Calculated properties

Calculations on Mg4SeTe3 [I-42m] (+0.8% biaxial strain in the (001) plane) with GW (G0W0@PBE) yield a computed E_g of 3.5 eV.
With RPA@r²SCAN, we obtain for RhNiP [F-43m, no. 216] a ΔE_f of -0.5 eV per atom.
With DFT-HSE06, we obtain for D022 MoNi₃ (remark: without LO-TO splitting) a highest optical phonon frequency at Γ of 273 cm^-1.
Calculations on SrO2 [Cmcm] with DFT-HSE06 yield a computed lowest direct band-gap energy E_dir of 4.793 eV.
Calculations on 1T-PdSe₂ [P-3m1, no. 164] (+0.75% shear strain between [0001] and [1-100]) with DFT-r2SCAN yield a lowest ω_opt(Γ) (< 0 if imaginary) of 132.2 cm^-1.
With DFT-r2SCAN, we obtain for ZrNiCu [I4mm, no. 107] (on the lattice of TiNiCu) a mean nearest-neighbour distance of 2.507 Å and a mean distance between the zirconium site and the 10 closest atoms of 2.582 Å.
With DFT (LDA), we obtain for hexagonal BN (+1% uniaxial strain along [11-20]) a total energy per atom referenced to zero strain of 2.274 meV per atom and a σ (uniaxial, tension positive) of 8.464 GPa.
With DFT-r2SCAN, we obtain for TaWAs2 [Imm2] (remark: without LO-TO splitting) a highest optical phonon frequency at Γ of 273 cm^-1.
Calculations on K₂ZnPbO₄ [P2/m, no. 10] with DFT-PBEsol (remark: doubtful) yield a static k value of 16.
With PET-OMat-S (machine-learned potential), we obtain for AgSr₂Br₅ [C2/c, no. 15] a ΔE_f of -1.8 eV per atom.
Calculations on Th₄N₄ClF₃ [Cm, no. 8] with DFT-r2SCAN yield a static k value of 15.
Calculations on Ti₂HfVGe₂ [P-4m2, no. 115] with DFT-r2SCAN yield a lowest ω_opt(Γ) (< 0 if imaginary) of 113.1 cm^-1.
Calculations on Y₃Sc₂Ga₂N₇ [R-3m, no. 166] with PET-MAD-S 1.6 (machine-learned potential) (remark: without LO-TO splitting) yield a highest optical phonon frequency at Γ of 637 cm^-1.
With revTPSS, we obtain for Sc₃Pb [Pm-3m, no. 221] a V/N of 23 Å3/atom.
Calculations on NaMg₂AlS₄ [I-42m, no. 121] (+1.2% biaxial strain in the (100) plane) with DFT-PBEsol (remark: without LO-TO splitting) yield a highest optical phonon frequency at Γ of 434 cm^-1.
Calculations on ScTiP₂ [R-3m, no. 166] with DFT (LDA) yield a mean density of states in a window of roughly ±0.2 eV centred on E_F of 0.529 states/eV per atom and a ⟨v_F⟩ of 4.207 10⁵ m/s.
With DFT-r2SCAN, we obtain for Hg₄BiSb₇ [P3m1, no. 156] a ΔE_f of 0.0 eV per atom.
Calculations on Mg₂Pb₂SnS₅ [R3m, no. 160] with DFT (LDA) yield a computed lowest direct band-gap energy E_dir of 0.670 eV.
With rev-vdW-DF2, we obtain for In₂Al₂AsSb₃ [P-4m2, no. 115] a ΔE_f of -0.2 eV per atom.
Calculations on TaMoPd₁₀ [C2/m, no. 12] with WC+SOC yield a mean density of states in a window of roughly ±0.4 eV centred on E_F of 0.726 states/eV per atom.
With DFT-PBEsol, we obtain for CuAgCdSnSe₄ [I-4, no. 82] a ΔE_f of -0.3 eV per atom.
Calculations on CsRbNaAlH₆ [F-43m, no. 216] (+1% biaxial strain in the (001) plane, other dimensions held) with DFT-HSE06 yield a computed lowest direct band-gap energy E_dir of 3.535 eV.
Calculations on LuScTi₄Co₆ [I4/mmm, no. 139] (at 2.5 GPa) with DFT-r2SCAN yield a mean density of states in a window of roughly ±0.4 eV centred on E_F of 0.439 states/eV per atom, a spin polarization P close to the Fermi level of 63.11 % and a largest atomic spin magnetic moment of 1.294 μB.
With DFT (LDA), we obtain for HfTi3S3Se5 [Pm] a mean density of states in a window of roughly ±0.4 eV centred on E_F of 0.307 states/eV per atom.
Calculations on Sc₃GaN [Pm-3m, no. 221] with MS1 yield a V/N of 17 Å3/atom.
Calculations on Cs₂BrIF₂ [I4mm, no. 107] with DFT-HSE06 yield a computed E_g of 3.3 eV.
Calculations on Ti₆VMoC₄ [R3m, no. 160] with SevenNet-l3i5 (machine-learned potential) yield a V/N of 13 Å3/atom.
With LAK, we obtain for Hf2Ti3Rh [R-3m] a computed E_g of 0.0 eV.
Calculations on SnS [I4₁md, no. 109] with BLYP yield a lowest ω_opt(Γ) (< 0 if imaginary) of -87.41 cm^-1.
With DFT-r2SCAN, we obtain for Ti₃TaN [Pm-3m, no. 221] a lattice parameter along the a axis of 4.163 Å, a density of 7.794 g/cm^3 and a mean nearest-neighbour distance of 2.254 Å.
Calculations on CaPtP [P6₃/mmc, no. 194] with DFT-HSE06 yield a ΔE_f of -1.2 eV per atom.
With PBE0-1/3, we obtain for GaAlPSb [P-4m2, no. 115] a computed E_g of 2.1 eV.